First-principles data

HSE06 ΔSCF on r²SCAN+rVV10 geometries predicts that a surface O atom (bonded to H and Si, and to Al of the adsorbate; donating an H bond to O; 0.1 Å below the adsorbate-free surface's top heavy atom) beside intact adsorbed AlCl3 on α-quartz SiO2(10-10) with 7.6 vicinal silanols per nm² (coverage 0.76 per nm²) (remark: its lab check passed, but had no case like this) has an O 1s binding energy (referenced to the vacuum level of the adsorbate-free surface, calibrated to one measured line) of 539.43 eV and an O 1s BE shift from the substrate signal of 1.34 eV. HSE06 ΔSCF on r²SCAN+rVV10 geometries predicts that a surface O atom (bonded to 2 Hf, and to Hf of the adsorbate; 2.2 Å below the adsorbate-free surface's top heavy atom) beside the adsorbed product of the step O-H* + O-Hf(NMe2)3* → (O)2Hf(NMe2)2* + HNMe2 (earlier: Hf(NMe2)4 binds at O-H and loses NMe2 as HNMe2) on a-HfO2 (6.7 OH/nm²) (coverage 0.84 per nm²) (remark: its lab check passed, but had no case like this; one small patch, and a learned potential made the glass; the product may have lower forms) has an O 1s binding energy (referenced to the vacuum level of the adsorbate-free surface, calibrated to one measured line) of 534.23 eV and an O 1s BE shift from the substrate signal of -0.12 eV.